formula; space group; system; method; theoretical E_gap [eV]; experimental value
FeSi; Pm-3m; -1.5% uniaxial strain along [001]; HSE; 0.00; unstrained FeSi (B20, P213): band gap = 0.05 eV (at low temperature, approximate)